{"compound": "Al1 Co2 O4", "space_group": "Imma, orthorhombic", "system": "(013)-oriented surface", "method": "r²SCAN", "remark": "may be polar", "surface energy γ [J m⁻²]": 1.82}